{"formula": "trigonal CoTeBr", "sg": "P3m1", "xc": "HSE", "theoretical band gap [eV]": 1.55}
{"formula": "trigonal Ba3Mg2Cu2As4", "sg": "P-3m1", "xc": "r²SCAN", "volume [Å³/atom]": 25.9}
{"formula": "tetragonal niobium pentafluoride", "sg": "P4/n", "case": "external pressure of 6 GPa", "xc": "r2SCAN+D3(BJ)", "mean electron mass [m_e]": 2.38}
{"formula": "hexagonal Sr6Ca6SnSi5", "sg": "P-6", "case": "(0001)-plane biaxial strain: +0.75%", "xc": "GGA-PBEsol", "energy relative to the unstrained cell [meV/atom]": 0.721, "mean in-plane stress, positive in tension [GPa]": 0.559}
{"formula": "Rh4Fe", "sg": "R-3m", "xc": "GGA-PBEsol", "remark": "doubtful", "net moment [μB/atom]": 0.52}
{"formula": "Sr2InBiO2Te3", "sg": "Cm", "xc": "SevenNet-l3i5 (machine-learned potential)", "lowest optical phonon at the zone centre (negative if imaginary) [cm⁻¹]": 36.78}
{"formula": "monoclinic Ag2In2Te3S", "sg": "C2", "xc": "evGW0@PBEsol", "theoretical smallest direct gap [eV]": 0.764}
{"formula": "tetragonal Np2Rh2Al", "sg": "P4/mbm", "xc": "PET-OMat-S (machine-learned potential)", "elastic constant C44 [GPa]": 31.71, "Poisson's ratio (Hill average)": 0.401, "longitudinal speed of sound in a polycrystal [km/s]": 3.550, "transverse speed of sound in a polycrystal [km/s]": 1.443, "elastic Debye temperature [K]": 179.7}